Computed values

fluorinated bixbyite In2O3(111), F areal density 3.4 × 10¹⁴ cm⁻², top In atom (originally bonded to 3 O and 3 F) carrying 1 NMe3, 1.78 nm^2 surface supercell by r²SCAN+rVV10 (remark: a state may be metastable) => Bader charge of the In atom 1.98 e, total Bader charge of the ligands 0.17 e, outward displacement of the In atom 0.34 Å, length of the In atom's shortest bond to the surface 2.16 Å, number of the In atom's remaining bonds to the surface 6